{"formula": "aluminum nitride", "case": "complex formed by substitutional Hf on the Al site and substitutional Si on the Al site, charge +1, spin 1/2, about C1 symmetry, nucleus: N with 1 Si at 1.73 Å, 2 Al at 1.92 to 1.94 Å and 1 Hf at 2.13 Å, 2.13 Å from the atom with the most spin", "xc": "DFT-HSE06", "remark": "sensitive to the k-mesh", "¹⁴N A-tensor eigenvalue of smallest magnitude [MHz]": 8.71, "principal component of A(¹⁴N) with the second-largest magnitude [MHz]": 8.92, "largest-magnitude principal component of the nitrogen-14 hyperfine interaction [MHz]": 12.9, "core contribution to A_iso(¹⁴N) [MHz]": -0.42}